Calculated properties

| crystal | symmetry | functional | magnetic moment [μB per atom] |
|---|---|---|---|
| BiMn$_2$NiO$_6$ | Cmcm | r²SCAN | 0.50 |
| iron telluride | P6$_3$/mmc | WC | 1.14 |